HSE run on Bi0.467Sb1.533Te3 (R-3m, #166), configurationally random alloy finished: calculated E_g = 0.50 eV
r²SCAN+rVV10 with HSE06 band edges run on Cd4ZnSe5 (R3m, #160), In_Cd, site 3a at 0 0 0.4, in the growth that favours it most finished: formation energy for E_F in the middle of the band gap = -0.43 eV